selenium occupying Ge or Si lattice sites at the interface of Si0.5Ge0.5 on (001)-oriented silicon, 0.84×10¹⁴ atoms/cm² by r²SCAN (remark: the alloy is an ordered stand-in) => impurity energy at the interface relative to the Si interior 0.00 eV, dopant energy at the interface relative to that in bulk Si0.5Ge0.5 -0.05 eV
chlorine in an interstitial site at the interface between SiO2 and Si(001), rough-interface model, 1.69×10¹⁴ atoms/cm² by HSE06 (remark: another sort of site lies lower; a lone dopant may differ; an idealized interface; this method failed its lab check) => impurity energy at the interface relative to the Si interior -2.41 eV, dopant-induced potential step at the SiO2/Si interface (positive when SiO2 bands rise relative to Si) -0.35 eV
interfacial gallium impurity on silicon lattice sites, TiSi(010) on Si(110), 1.59×10¹⁴ atoms/cm² by HSE06 (remark: the contact is strongly strained; the reference site may not be converged; an idealized interface; the same calculation in r2SCAN failed its lab check) => impurity energy at the interface relative to the Si interior -1.46 eV, dopant energy at the interface relative to that in bulk TiSi -1.19 eV, ΔE for impurity transfer (bulk Si → bulk TiSi) -0.26 eV
Pt(311)/GaN(10-10) interface with Al on the Ga site, 2.02×10¹⁴ atoms/cm² by HSE06 (remark: an idealized interface; the same calculation in r2SCAN failed its lab check on Si and Ge) => dopant energy at the interface relative to that in bulk GaN -0.08 eV, electron Schottky barrier height shift, doped minus undoped 0.02 eV
substitutional W on the Ti site at the C54-TiSi2(311)/Si(111) interface, 1.3×10¹⁴ atoms/cm² by r²SCAN (remark: a nearly equal site gives another shift; the contact is strongly strained; an idealized interface; this method failed its lab check) => ΔE_seg from C54-TiSi2 0.15 eV
Zr in place of Ti at the interface of C49-TiSi2(010) on Si0.5Ge0.5(001), 0.81×10¹⁴ per cm² by r²SCAN (remark: an idealized interface; this method failed its lab check) => segregation energy referenced to the C49-TiSi2 interior (negative favours the interface) -0.45 eV, electron Schottky barrier height shift, doped minus undoped 0.01 eV
interfacial phosphorus impurity on germanium lattice sites, NiGe(010) on Ge(001), 1.55×10¹⁴ atoms/cm² by HSE06 (remark: the reference site may not be converged; a lone dopant may differ; an idealized interface; the same calculation in r2SCAN failed its lab check) => impurity energy at the interface relative to the Ge interior -1.27 eV, dopant energy at the interface relative to that in bulk NiGe -0.28 eV, ΔE for impurity transfer (bulk Ge → bulk NiGe) -0.99 eV
Se in place of As at the interface of Pt(001) on GaAs(001), 1.56×10¹⁴ per cm² by r²SCAN (remark: the reference site may not be converged; a lone dopant may differ; an idealized interface; this method failed its lab check on Si and Ge) => dopant energy at the interface relative to that in bulk GaAs -1.20 eV
Cu as an interstitial at the interface of SiO2 on Si(110), graded model, 0.8×10¹⁴ per cm² by r²SCAN (remark: another sort of site lies lower; a nearly equal site gives another shift; an idealized interface; this method failed its lab check) => impurity energy at the interface relative to the Si interior -0.06 eV
B in place of Si at the interface of Ti(0001) on 4H-SiC(0001), 3.05×10¹⁴ per cm² by r²SCAN (remark: the reference site may not be converged; a lone dopant may differ; an idealized interface; this method failed its lab check on Si and Ge) => ΔE_seg from 4H-SiC -2.04 eV
H_i at the NiSi0.5Ge0.5(10-1)/Si0.5Ge0.5(111) interface, 0.94×10¹⁴ atoms/cm² by r²SCAN (remark: an idealized interface; this method failed its lab check) => dopant energy at the interface relative to that in bulk Si0.5Ge0.5 -1.57 eV, dopant energy at the interface relative to that in bulk NiSi0.5Ge0.5 -0.73 eV
CoSi2(111)/Si(111) interface (type B) with Zr substituted for Co, 0.65×10¹⁴ atoms/cm² by r²SCAN (remark: another sort of site lies lower; the contact is strongly strained; an idealized interface; this method failed its lab check) => dopant energy at the interface relative to that in bulk CoSi2 0.28 eV
Al in place of Si at the interface of TiN(111) on 4H-SiC(0001), 3.05×10¹⁴ per cm² by HSE06 (remark: the reference site may not be converged; an idealized interface; the same calculation in r2SCAN failed its lab check on Si and Ge) => ΔE_seg from 4H-SiC -0.82 eV
interfacial aluminum impurity on silicon lattice sites, Er3Si5(0001) on Si(111), 0.65×10¹⁴ atoms/cm² by r²SCAN (remark: the reference site may not be converged; an idealized interface; this method failed its lab check) => impurity energy at the interface relative to the Si interior -0.84 eV, dopant energy at the interface relative to that in bulk Er3Si5 0.03 eV
Te-for-As substitution at the Pd/GaAs interface, Pd(001) on GaAs(001), 1.56×10¹⁴ atoms/cm² by r²SCAN (remark: the reference site may not be converged; a lone dopant may differ; an idealized interface; this method failed its lab check on Si and Ge) => dopant energy at the interface relative to that in bulk GaAs -1.14 eV
C_Si at the C54-TiSi2(111)/Si(001) interface, 1.12×10¹⁴ atoms/cm² by HSE06 (remark: another sort of site lies lower; a lone dopant may differ; an idealized interface; the same calculation in r2SCAN failed its lab check) => impurity energy at the interface relative to the Si interior -1.32 eV, ΔE_seg from C54-TiSi2 -3.05 eV, difference in impurity formation energy, bulk C54-TiSi2 minus bulk Si 1.73 eV, electron Schottky barrier height shift, doped minus undoped -0.02 eV
Sn impurity at the In site of the TiN(001)/InP(001) heterointerface, 1.43×10¹⁴ atoms/cm² by HSE06 (remark: the reference site may not be converged; an idealized interface; the same calculation in r2SCAN failed its lab check on Si and Ge) => dopant energy at the interface relative to that in bulk InP -0.60 eV
substitutional C on the Ge site at the GeO2/Ge(001) interface, 1.55×10¹⁴ atoms/cm² by HSE06 (remark: an idealized interface; this method failed its lab check) => impurity energy at the interface relative to the Ge interior -0.78 eV, dopant-induced potential step at the GeO2/Ge interface (positive when GeO2 bands rise relative to Ge) 0.01 eV
C54-TiSi2(111)/Si(001) interface with interstitial F, 0.56×10¹⁴ atoms/cm² by r²SCAN (remark: another sort of site lies lower; an idealized interface; this method failed its lab check) => impurity energy at the interface relative to the Si interior -1.93 eV, ΔE_seg from C54-TiSi2 -3.14 eV, electron Schottky barrier height shift, doped minus undoped 0.02 eV
gallium occupying Ge or Si lattice sites at the interface of Si0.5Ge0.5 on (111)-oriented silicon, 1.95×10¹⁴ atoms/cm² by r²SCAN (remark: the alloy is an ordered stand-in) => impurity energy at the interface relative to the Si interior -0.26 eV, dopant energy at the interface relative to that in bulk Si0.5Ge0.5 0.05 eV, ΔE for impurity transfer (bulk Si → bulk Si0.5Ge0.5) -0.30 eV
B_Si substitutional defect at the Si(001)-SiO2 interface, abrupt-interface model, 1.69×10¹⁴ atoms/cm² by r²SCAN (remark: an idealized interface; this method failed its lab check) => impurity energy at the interface relative to the Si interior -0.29 eV
tellurium occupying Ge or Si lattice sites at the interface of Si0.75Ge0.25 on (110)-oriented silicon, 1.19×10¹⁴ atoms/cm² by r²SCAN (remark: the alloy is an ordered stand-in) => impurity energy at the interface relative to the Si interior -0.05 eV, dopant energy at the interface relative to that in bulk Si0.75Ge0.25 0.01 eV, ΔE for impurity transfer (bulk Si → bulk Si0.75Ge0.25) -0.06 eV
O_i at the NiSi(101)/Si(111) interface, 1.95×10¹⁴ atoms/cm² by HSE06 (remark: another sort of site lies lower; an idealized interface; the same calculation in r2SCAN failed its lab check) => impurity energy at the interface relative to the Si interior -0.58 eV, dopant energy at the interface relative to that in bulk NiSi -3.15 eV, ΔE for impurity transfer (bulk Si → bulk NiSi) 2.58 eV, electron Schottky barrier height shift, doped minus undoped 0.00 eV
Te_Si at the C54-TiSi2(010)/Si(001) interface, 1.35×10¹⁴ atoms/cm² by r²SCAN (remark: a nearly equal site gives another shift; the contact is strongly strained; an idealized interface; this method failed its lab check) => impurity energy at the interface relative to the Si interior -2.01 eV, ΔE_seg from C54-TiSi2 -0.66 eV, difference in impurity formation energy, bulk C54-TiSi2 minus bulk Si -1.35 eV
Al(001) contact on Si(001) with interfacial Si replaced by S, 1.69×10¹⁴ atoms/cm² by r²SCAN (remark: the contact is strongly strained; the reference site may not be converged; a lone dopant may differ; an idealized interface; this method failed its lab check) => impurity energy at the interface relative to the Si interior -2.51 eV